Formula & Symmetry & System & Functional & Remark & Result \\
\hline
interstitial-type O defect near the boundary of non-crystalline HfO2 on non-crystalline InGaZnO4 & - & 1.1 Å into the amorphous HfO2 from interface 2, bonded to 1 Hf + 1 O + 1 Zn at charge +2, bonded to 3 Hf at charge -2 & r2SCAN & one site in one model; one charge is only metastable; the same calculation in HSE06 missed its lab check & transition level above valence band of amorphous InGaZnO4 (0/-1) 1.82 eV \\
Al2O3/In0.5Ga0.5As(001) stack (cation-terminated substrate) & - & In atom (bonded to 2 O at 2.15 to 2.21 Å and 2 As at 2.58 to 2.61 Å; 3.1 Å from the defect's centre; 0.6 Å into the In0.5Ga0.5As from the interface) at an O vacancy (charge +2; at the interface) in a stack & PBEsol ΔSCF on HSE06 geometries & atoms' shifts narrowly missed their lab check; one small model of the interface; the alloy is an ordered stand-in & core-level In 3d binding-energy shift (relative to the same atom without the defect) 0.60 eV; initial-state part of the In 3d shift (relative to the same atom without the defect) 0.67 eV; final-state (screening) part of the In 3d shift (relative to the same atom without the defect) -0.07 eV \\
clean Ge(100)-p(2×2) with buckled dimers & - & one impact of a neutral 15 eV Ar atom, incident along the normal, aimed at a point 0.1 Å from the highest Ge atom, on a line that passes 0.10 Å from Ge at the top and 1.87 Å from Ge 1.6 Å below the top, slab at 0 K & r²SCAN molecular dynamics & one trajectory, not a mean & closest approach of the projectile to any Ge atom 1.64 Å; greatest recoil energy of any of the slab's Ge atoms 11.45 eV \\
trigonal Al3Ni2 & P-3m1 & phosphorus trapped by the nickel vacancy, P next to 8 Al and 3 Ni & r2SCAN & rough, from a coarse k-mesh & relaxation volume 5.1 Å³ \\
amorphous In-Ga-Zn oxide (In:Ga:Zn = 1:1:4) & - & In atom (with a share of the trapped electrons; neighbours O at 2.06, 2.09 and 2.13 Å; nearest metal Zn at 2.76 Å; 1.78 Å from the defect) at an O vacancy (charge 0; the missing O was bonded to 1 In and 2 Zn; nearest metals Zn at 1.6 Å, Zn at 1.7 Å, In at 1.8 Å, Zn at 2.8 Å and In at 3.0 Å) & r2SCAN & not checked against measurements; a learned potential made the glass; with the core hole its sign may differ & initial-state In 1s binding-energy shift (relative to its element's mean in the defect-free film) -0.12 eV; initial-state In 1s binding-energy shift (relative to the same atom without the defect) -0.17 eV \\
Ru(0001)-(2×2) with 0.25 ML of O in hcp sites & - & N atom (bonded to C and Mo) of intact adsorbed Mo(NtBu)2(NMe2)2, coverage 0.57 per nm² & RPBE ΔSCF on r²SCAN+rVV10 geometries & not checked against measurements & core-level N 1s binding-energy shift (relative to N bonded to C and Mo in gaseous Mo(NtBu)2(NMe2)2, after adding the adsorbate-free surface's work function) 0.18 eV \\
tetragonal Al3Ta & I4/mmm & D022 structure, in compression along [110], other stresses relaxed & r2SCAN & - & transverse strain (perpendicular to the load and to [001], at 12% compressive strain) 1.1 % \\
the reaction Hf(N(CH3)2)3(Cp)* + H* → Hf(N(CH3)2)3* + CpH* on Si-terminated HfSi(210) (axes b < c < a) & - & - & harmonic transition-state theory on RPBE//rev-vdW-DF2 & the path may rise further; only an estimate, as no saddle converged & log10 of the forward rate constant in s⁻¹ (200 °C, per site at unit coverages) 5.8; log10 of the forward rate constant in s⁻¹ (300 °C, per site at unit coverages) 6.9; log10 of the forward rate constant in s⁻¹ (400 °C, per site at unit coverages) 7.7; log10 of the backward rate constant in s⁻¹ (300 °C, per site at unit coverages) 3.3 \\
amorphous InGaZnO_x (In/Ga/Zn molar ratio 1/4/1) & - & Ga atom (bonded to 3 O and 1 H; to 4 O without the defect; 1.76 Å from the defect) at an O vacancy holding one H (charge +1; as H on metal; the missing O was bonded to 1 In and 2 Ga; nearest metals Ga at 1.8 Å, Ga at 1.9 Å, In at 2.4 Å, Ga at 3.2 Å and Ga at 3.5 Å) & LAK on r²SCAN geometries & such values missed their lab check; a learned potential made the glass & quadrupole coupling C_Q of ⁷¹Ga 23.9 MHz \\
an extra Hf atom in amorphous Si3N4 & - & charge 0, mean over cells' lowest sites & r2SCAN & a learned potential made the glass; the guest binds to a flaw of the glass in some cells & Bader charge of Hf 2.30 e; net spin moment 0.0 μB \\
first intermediate in the aqueous cleavage of the Si-N bond of Si(CH3)(NH2)2-NHSiH3 (a cluster model of SiCN) by HF with H3PO4 & - & 3 further explicit waters, etchant at 1 mol/L, its parts already together, associative path; at this point: adduct & ωB97M-V/SMD//B3LYP-D4 & - & Si-N Wiberg bond order (bond to the leaving group) 0.79; intrinsic atomic orbital charge on the central Si 1.72 e; intrinsic atomic orbital charge on the leaving N -1.14 e; Si-F Wiberg bond order (new bond) 0.46 \\
interstitial Cl in amorphous In-Ga-Zn oxide (In:Ga:Zn = 5:1:3) & - & at a site where it rests at charge -1 as a chloride ion, with Cl bonded to In at 2.75 Å, In at 2.77 Å, In at 2.81 Å, Fermi level at the conduction band minimum, against ½Cl2 & DD-PBE0 & a learned potential made the glass; not checked against measurements; one site in one model; includes a lasting rearrangement of the glass & formation energy (charge -1) -1.72 eV \\
clean Si(100)-p(2×2) with buckled dimers & - & C atom (bonded to 2 H, N and C; one of 4 alike) of intact adsorbed SiH2(NEt2)2, coverage 0.42 per nm² & r²SCAN on r²SCAN+rVV10 geometries & partly dissociated, with a bond stretched by over 18%; at best metastable, as a reacted form is lower & Bader charge of C (ground state) 0.33 e; Bader charge of C (with the core hole, counting its charge) -0.77 e; adsorbate's gain of Bader electrons with the core hole (which overstates the charge transfer) 0.27; range of the initial-state C 1s shifts over the like atoms (highest less lowest) 0.12 eV \\
chlorinated rutile TiO2(110), with 2.6 terminal Cl and 2.6 bridging Cl per nm² & - & recoil ejection of TiCl from the surface, kick along the outward normal to the group TiCl as a whole, which has 5 Ti-O bonds to the surface and whose Ti lies 2.21 Å below the highest atom, 1.15 nm² cell at 0 K, one trajectory after a recoil of 23.34 eV & r²SCAN molecular dynamics & - & rise of the TiCl (at 7.38 fs) 0.540 Å; rise of the TiCl (at 14.93 fs) 1.06 Å; rise of the TiCl (at 22.81 fs) 1.55 Å; rise of the TiCl (at 31.3 fs) 2.01 Å; rise of the TiCl (at 42.47 fs) 2.52 Å; rise of the TiCl (at 56.11 fs) 3.05 Å \\
amorphous Ga2O3 (a-Ga2O3) & - & Ga atom (bonded to 5 O; 3.77 Å from the defect) at an O vacancy holding one H (charge -1; as H on metal; the missing O was bonded to 3 Ga; nearest metals Ga at 1.4 Å, Ga at 1.5 Å, Ga at 2.6 Å, Ga at 2.8 Å and Ga at 3.4 Å) & LAK on r²SCAN geometries & such values missed their lab check; a learned potential made the glass; the structure isn't a minimum in HSE06; metals trap two of the electrons & quadrupole coupling C_Q of ⁷¹Ga 19.5 MHz \\
reactant complex of the gas-phase protolysis Ni(EtCp)2 + HCOOH → Ni(EtCp)(HCOO) + EtCpH & - & triplet; EtCpH: 1-ethylcyclopentadiene & ωB97X-D3(BJ) & - & H-C distance (bond that the reaction forms) 2.21 Å; H-C Mayer bond order (bond that the reaction forms) 0.03 \\
gaseous Ge(dmae)2 & - & name: bis(2-dimethylaminoethoxo)germanium & binary-encounter-Bethe (BEB) theory on Hartree-Fock orbitals with an ωB97M-V threshold & not checked against measurements & total electron-impact ionization cross section at 50 eV 29.2 Å²; total electron-impact ionization cross section at 70 eV 31.4 Å²; total electron-impact ionization cross section at 100 eV 30.9 Å²; total electron-impact ionization cross section at 200 eV 24.9 Å²; total electron-impact ionization cross section at 500 eV 14.7 Å²; total electron-impact ionization cross section at 1000 eV 8.96 Å² \\
hexagonal GaN & - & defect pair of the F interstitial and a Mn atom occupying a Ga lattice site (F(i)–Mn(Ga)), charge +1, spin 1, about Cs symmetry, nucleus: Mn with 1 F at 1.85 Å and 4 N at 1.87 to 1.91 Å, part of the defect and with the most spin & HSE06 & may be spin-contaminated & net spin on the atom (in its Voronoi cell) 2.758 electrons; net s spin on the atom (in its PAW sphere) 0.024 electrons; net p spin on the atom (in its PAW sphere) -0.008 electrons; net d spin on the atom (in its PAW sphere) 2.714 electrons \\
hexagonal CW & P-6m2 & tin impurity atoms dissolved, rich limits set by the pure elements or spontaneous vacancies, ignoring other compounds & PBEsol on r²SCAN geometries & the same calculation in r2SCAN missed its lab check & equilibrium activation energy of diffusion by W vacancies, from its most stable site (W-rich) 10.10 eV; equilibrium activation energy of diffusion by W vacancies, from its most stable site (C-rich) 9.61 eV \\
a single Mn adatom at a B step (with a triangular microfacet) of Al(111) & - & - & PBEsol & the adatom is metastable, as it's lower once it enters or rearranges the surface & energy at the step's foot relative to the terrace -1.070 eV \\
CHCCCHCHCC adsorbed on Rh(100) & - & - & RPBE//rev-vdW-DF2 & the same calculation in rev-vdW-DF2 missed its lab check & formation energy (against CH4(g) and H2(g)) 9.50 eV \\
beta-Si3N4 & P63/m & Os on Si's site, charge +1, spin 1/2, about Cs symmetry, nucleus: Si with 4 N at 1.71 to 1.75 Å, 3.06 Å from the atom with the most spin, mean of 2 alike & DD-PBE0 on HSE06 geometries & the isotropic part lacks core polarization & isotropic ²⁹Si hyperfine coupling a 4.70 MHz; axial ²⁹Si hyperfine coupling b (A∥ = a + 2b) -0.47 MHz \\
4H-CSi & P63mc & defect pair of the H interstitial and a vanadium atom occupying a Si lattice site, 4H polytype, charge -1, spin 1/2, on the hexagonal site of Si, about Cs symmetry, nucleus: V with 1 H at 1.66 Å and 4 C at 1.97 to 2.07 Å, part of the defect and with the most spin & r²SCAN on HSE06 geometries & not checked against measurements; the sign means little, as η is near 1 & quadrupole coupling eQVzz/h of ⁵¹V 9.66 MHz \\
polar orthorhombic HfO2 & Pca21 & defect pair of a La atom occupying a Hf lattice site and a La atom occupying a Hf lattice site (La(Hf)–La(Hf)), charge -1, spin 1/2, about C1 symmetry, nucleus: La with 8 O at 2.22 to 3.01 Å, part of the defect, 6.37 Å from the atom with the most spin & r²SCAN on HSE06 geometries & this charge is never the stable one; the defect's images may have set the spin's place; the electron may be partly the host's own & net spin on the atom (in its Voronoi cell) 0.000 electrons \\
amorphous InGaZnO_x (In/Ga/Zn molar ratio 1/3/6) & - & Zn atom (bonded to 4 O; 3.76 Å from the defect) at two interstitial H from a split H2 (charge 0; as one H on metal and a hydroxyl; the metals nearest to either H are Zn at 1.7 Å, Zn at 1.8 Å, Ga at 2.3 Å, Zn at 2.5 Å and In at 2.7 Å) & r2SCAN & such values missed their lab check; a learned potential made the glass & quadrupole coupling C_Q of ⁶⁷Zn -18.1 MHz; field-gradient asymmetry η 0.75 \\
intermediate of water-mediated Ga-P bond cleavage in Ga(OH)2(H2O)-PH2 (GaP cluster model) in aqueous solution & - & 2 further explicit waters, in pure water, hydrolysis; at this point: with the bond whole and no new group other than water on the metal & ωB97M-V/SMD//B3LYP-D4 & - & Ga-P Wiberg bond order (bond to the leaving group) 0.35; intrinsic atomic orbital charge on the leaving P 0.19 e \\
Ba-doped antipolar orthorhombic Pbca Hf0.5Zr0.5O2 with 3.12% Ba on the cation sites and 1.56% charge-compensating O vacancies on the O sites & - & clamped to the polar phase's (111) plane at +1% biaxial strain, in its own lowest orientation, one quasi-random Zr16Hf15BaO63 cell & HSE06 on r²SCAN+rVV10 geometries & not checked against measurements & highest filled level relative to the polar Pca21 film's (aligned at the anions) -0.07 eV; lowest empty level relative to the polar Pca21 film's (aligned at the anions) 0.01 eV \\
otherwise uncovered (110) surface of GaAs & - & reaction H* + H* → H2(g) (recombinative desorption) at two bonded surface atoms (Ga-H and Bi-H), 1.35 nm² cell & r²SCAN+rVV10 & - & Bader charge of the reacting Bi atom at the transition state -0.08 e; Bader charge of the reacting Ga atom at the transition state 0.73 e \\
a-InGaZnO4 surface at a coverage of 6.9 OH/nm² & - & band of the bend of OH bonded to Ga and In (mixed with the antisymmetric W-F stretch of F bonded to W; the 4th highest in wavenumber of 4 such; one mode per cell) at the reacting site before the step O-H* + O-WF5* → (O)2WF4* + HF (earlier: WF6 binds at O-H and loses F as HF), 1.2 nm² cell & PBEsol & such values missed their lab check in r2SCAN+rVV10; one small patch, and a learned potential made the glass & harmonic wavenumber 471 cm-1 \\
RhAl & Pm-3m & free-standing 0.43 nm thick (111) film, 5 atomic layers, both faces Al-terminated, 300 K, current along [10-1] & r2SCAN & not checked against measurements & ballistic conductance per width 3.21 G₀/nm; ballistic conductance per cross-sectional area 0.579 ×10¹⁵ S/m²; ratio to the bulk's ballistic conductance per area 1.41; ratio to the bulk's conductivity (at the same constant relaxation time) 0.850 \\
single Hf adatom at a type-A step edge (square microfacet) of Ag(111) & - & - & r²SCAN+rVV10 & this method missed its lab check on barriers; the adatom is metastable, as it's lower once it enters or rearranges the surface & hopping barrier on the upper terrace 0.082 eV; hopping barrier along the step's foot 0.362 eV; barrier for descending the step by a hop, from its upper edge 0.751 eV; Ehrlich-Schwoebel barrier by a hop (descent saddle less terrace saddle) 0.754 eV; barrier for descending the step by exchange, from its upper edge 0.012 eV; Ehrlich-Schwoebel barrier by exchange (descent saddle less terrace saddle) 0.014 eV \\
gas-phase dissociative electron attachment e⁻ + La(NH2)(NMe2)2 → La(NH2)(NMe2) + NMe2⁻ & - & - & CCSD(T)//ωB97X-D3(BJ) & not checked against measurements & thermochemical threshold energy at 0 K 2.97 eV \\